DFT results

* wurtzite AlP: GW (G0W0@PBE) calculated minimum direct band gap 3.425 eV [experiment: AlP (F-43m): smallest direct gap 3.6 eV (298 K)]
* Hf<sub>2</sub>SrBaO<sub>6</sub> in P4/mmm: HSE06 calculated minimum direct band gap 5.473 eV
* ZnCd<sub>3</sub>S<sub>4</sub> in P3m1, lattice fixed to that of Cd<sub>3</sub>ZnSe<sub>4</sub>: HSE06@PBE calculated minimum direct band gap 1.692 eV
* GeSiO<sub>4</sub> in Cmmm: r²SCAN0 calculated minimum direct band gap 6.418 eV